formula	system	theory	remark	result
the reaction AlH(Cp)* → Al(Cp)* + H* on Al-terminated θ-CuAl2(001)	-	r²SCAN+rVV10//rev-vdW-DF2	this method puts whole depositions too far uphill	reaction energy E_rxn, non-interacting separate adsorbates 0.31 eV
CH3CH(CH3)NC(CH3)NC(CH3)CH3(a) → CH3CH(CH3)NC(CH3)NC(CH2)CH3(a) + H(a) on CoSi(100)-Co/Si	-	RPBE//rev-vdW-DF2	not checked against measurements	reaction energy E_rxn, non-interacting separate adsorbates -0.32 eV
reaction Ru(Me-amd)2(CO)2* → Ru(CH3NC(CH3)NCH2)(Me-amd)(CO)2* + H* on Ru(0001)	Me-amd: N,N'-dimethylacetamidinate	rev-vdW-DF2	this method puts whole depositions too far uphill	reaction energy E_rxn, non-interacting separate adsorbates -1.57 eV
reaction Mo(C6H6)* + O* → Mo* + cyclo[CH(O)CHCHCHCHCH]* on Mo(321)	-	RPBE//rev-vdW-DF2	this method puts whole depositions too far uphill	reaction energy E_rxn, non-interacting separate adsorbates 1.55 eV
SiHN(CH3)2* → SiN(CH3)2* + H* on the Si-terminated C54-TiSi2(111) surface	-	r²SCAN+rVV10//rev-vdW-DF2	not checked against measurements	reaction energy E_rxn, non-interacting separate adsorbates 0.17 eV
a-SiO2 (4.1 OH/nm²)	reaction O-[C5H13O2Si]* + HfCp(NMe2)3 → O-Hf(C5H5)(NMe2)2* + [C5H13O2Si]NMe2 (HfCp(NMe2)3 = (cyclopentadienyl)tris(dimethylamido)hafnium) at a full inhibitor layer of trimethoxy(propyl)silane (bound by Si(nPr)(OMe)3 + H* → SiC5H13O2* + CH4O; 2.8 per nm²), less one molecule per cell,, 1.45 nm² supercell	HSE06-D3(BJ)//r²SCAN+rVV10	not checked against measurements; one patch of a glass that a learned potential made; the slab has a lower form	reaction energy with the products still adsorbed, referenced to the separated reactants 0.97 eV
reaction IrCp(CO)2* → Ir(CO)2* + (Cp)* on Si-terminated IrSi(011) (axes b < a < c)	-	r²SCAN+rVV10//rev-vdW-DF2	this method puts whole depositions too far uphill	reaction energy E_rxn, non-interacting separate adsorbates -1.03 eV
chlorine transfer from adsorbed SiCl2N(C(CH3)(NCH3))(CH3) to the Si-terminated (111) face of CoSi2 (forming SiClN(C(CH3)(NCH3))(CH3)* + Cl*)	-	r²SCAN+rVV10//rev-vdW-DF2	not checked against measurements	reaction energy E_rxn, non-interacting separate adsorbates 0.07 eV